Computed values

Compound, Symmetry, Case, Functional, Remark, Result
hydroxylated monoclinic HfO₂(001) surface bearing 7.6 bridging OH per nm², -, "reaction O-H* + (O)2Zr(C5H5)(NMe2)* → (O)3Zr(C5H5)* + HNMe2 (later ligand exchange; following O-H* + ZrCp(NMe2)3 → O-Zr(C5H5)(NMe2)2* + HNMe2 and then O-H* + O-Zr(C5H5)(NMe2)2* → (O)2Zr(C5H5)(NMe2)* + HNMe2; the grafted Zr is bonded to three O of the surface), in-plane supercell area of 1.06 nm²", r2SCAN+rVV10, -, TS bond length of the new H-N bond 1.43 Å; saddle-point distance R(O···H) of the bond broken in the reaction 1.11 Å; saddle-point distance R(Hf···N) of the bond broken in the reaction 3.39 Å; saddle-point distance R(Zr···N) of the bond broken in the reaction 2.27 Å; lower bound on the magnitude of the unstable-mode frequency at the transition state 330 cm^-1
amorphous In₂O₃, -, "O atom (bonded to 4 In at 2.07 to 2.38 Å), pristine structure from quench run 6", LAK on r2SCAN geometries, such values missed their lab check; a learned potential made the glass, ¹⁷O quadrupolar coupling constant C_Q 2.58 MHz
OsAl, Pm-3m, W on Al's site, PBEsol on r2SCAN geometries, not checked against measurements, "W impurity formation energy, referenced to bulk W and bulk Al 0.17 eV"
phosphosilicate glass (PSG) with P:Si = 1:8 (Si₃₂P₄O₇₄ model), -, "reaction P=O + HCl → P(Cl)-OH of one molecule with one P=O bond, at one 1.45 Å bond picked for a low transition state and for a low product, with the attacked P bonded to 4 O, and the double bond's O to 1 P, with the molecule beside it, before it reacts", r2SCAN+rVV10, the glass is a bond-switching model, d(P–O) between the attacked P and the double bond's O 1.47 Å; distance between the attacked P and the Cl of the molecule 3.03 Å; Cl(molecule)–H(transferred) distance 1.36 Å; O–H distance for the double-bonded O and the transferred H 1.51 Å